With MACE-MPA-0 (machine-learned potential), we obtain for ordered K0.5Na0.5NbO3 (space group Cm) (remark: doubtful) a lowest Γ-point phonon frequency excluding acoustic modes (imaginary reported as negative) of 69.16 cm-1.

Calculations on GaAg4 (space group I-42m) with PET-OMat-S (machine-learned potential) yield a lowest Γ-point phonon frequency excluding acoustic modes (imaginary reported as negative) of 32.67 cm-1.

Calculations on ordered Ge0.75Si0.25 (space group P2_1/m) (biaxial ε_∥ = -1%, (001) plane) with Tersoff (force field) yield a lowest Γ-point phonon frequency excluding acoustic modes (imaginary reported as negative) of 108.2 cm-1.

Calculations on Ge6Se5Te (space group C2/m) with MACE-MPA-0 (machine-learned potential) yield a lowest Γ-point phonon frequency excluding acoustic modes (imaginary reported as negative) of -49.88 cm-1.

Calculations on MoNbN2 (space group P-6m2) with DFT-PBEsol yield a lowest Γ-point phonon frequency excluding acoustic modes (imaginary reported as negative) of 185.6 cm-1.

Calculations on W2AlCuO8 (space group P-3m1) with MACE-MPA-0 (machine-learned potential) yield a lowest Γ-point phonon frequency excluding acoustic modes (imaginary reported as negative) of -126.5 cm-1.

With DFT-PBEsol, we obtain for Bi3Tl3Te5Se (space group Cm) a lowest Γ-point phonon frequency excluding acoustic modes (imaginary reported as negative) of 30.76 cm-1.

With PET-OMat-S (machine-learned potential), we obtain for HfZnO3 (space group R3c) a lowest Γ-point phonon frequency excluding acoustic modes (imaginary reported as negative) of 55.83 cm-1.

With SevenNet-0 (machine-learned potential), we obtain for B2 WMo (space group Pm-3m) (+2% biaxial strain in the (001) plane) a lowest Γ-point phonon frequency excluding acoustic modes (imaginary reported as negative) of 89.49 cm-1.

Calculations on Ga2AlSb2P (space group Imm2) with PET-MAD-S 1.6 (machine-learned potential) yield a lowest Γ-point phonon frequency excluding acoustic modes (imaginary reported as negative) of 65.20 cm-1.

With PET-MAD-S 1.6 (machine-learned potential), we obtain for Al2Ir3Mo (space group P4/mmm) a lowest Γ-point phonon frequency excluding acoustic modes (imaginary reported as negative) of 88.57 cm-1.

Calculations on SiO2 (space group Ia-3d) (+1.5% biaxial strain in the (111) plane) with DFT (r2SCAN) yield a lowest Γ-point phonon frequency excluding acoustic modes (imaginary reported as negative) of 31.27 cm-1.